Calculated properties

formula	space group	functional	result
Sr8SbAs5	I-4	r2SCAN+rVV10	bulk modulus 40 GPa
GeS2Se2Sr2	P21/m, no. 11	r2SCAN+rVV10	magnitude of the S quadrupole coupling constant 21.7 MHz; frequency of the uppermost S NQR line 10.8 MHz
NbFePt14	P4/mmm	r2SCAN	main component Vzz of the EFG tensor at Nb -1.94 ×10²¹ V/m²; Nb-site field-gradient asymmetry parameter 0.00; magnitude of the Nb quadrupole coupling constant 15.0 MHz; frequency of the uppermost Nb NQR line 2.50 MHz; main component Vzz of the EFG tensor at Fe -2.65 ×10²¹ V/m²; Fe-site field-gradient asymmetry parameter 0.00
AlLaNiPd	P-3m1, no. 164	r2SCAN	hyperbolic bandwidth 0.00 eV; mean ε2 over 800–2500 nm (interband only, no Drude term) 33
Cu3ZrSe4	Amm2	r2SCAN	main component Vzz of the EFG tensor at Zr -8.69 ×10²¹ V/m²; Zr-site field-gradient asymmetry parameter 0.06; magnitude of the Zr quadrupole coupling constant 37.0 MHz; frequency of the uppermost Zr NQR line 11.1 MHz
Cu2Au3	I4/mmm	r2SCAN	C11 181 GPa; C12 142 GPa; C13 148 GPa; C33 162 GPa; C44 49.0 GPa; C66 34.9 GPa
IrNiW	Imm2, no. 44	r2SCAN	Im ε_inter at ħω = 0.5 eV 31; Im ε_inter at ħω = 0.75 eV 37; Im ε_inter at ħω = 1 eV 45; Im ε_inter at ħω = 1.25 eV 37; Im ε_inter at ħω = 1.5 eV 31; Im ε_inter at ħω = 2 eV 35
Ti2WZn	P4/mmm, no. 123	r2SCAN	Im ε_inter at ħω = 0.5 eV 72; Im ε_inter at ħω = 0.75 eV 34; Im ε_inter at ħω = 1 eV 27; Im ε_inter at ħω = 1.25 eV 27; Im ε_inter at ħω = 1.5 eV 28; Im ε_inter at ħω = 2 eV 28
MnV5W4	P4/mmm, no. 123	r2SCAN	average manganese spin moment with its induced spin polarisation included 2.39 μB
AgAu2BaIn3Y2	Amm2, no. 38	r2SCAN	Drude plasma frequency 3.45 eV; vF,rms 5.14 ×10⁵ m/s; product of electrical resistivity ρ and carrier mean free path λ 22.1 ×10⁻¹⁶ Ω m²; minimum plasma frequency 2.47 eV; maximum Drude plasma frequency 4.62 eV; product of resistivity and electron mean free path along the most favourable axis 12.9 ×10⁻¹⁶ Ω m²
Br2F4IrK2	C2/m, no. 12	r2SCAN	nearest-neighbour bond length d(Ir–F) 1.94 Å; nearest-neighbour bond length d(Ir–Br) 2.49 Å; nearest-neighbour bond length d(K–F) 2.73 Å
Au3Ca2	Cmcm, no. 63	r2SCAN	mean atoms-in-molecules (AIM) basin volume for Ca 14.2 Å3; mean atoms-in-molecules (AIM) basin volume for Au 30.5 Å3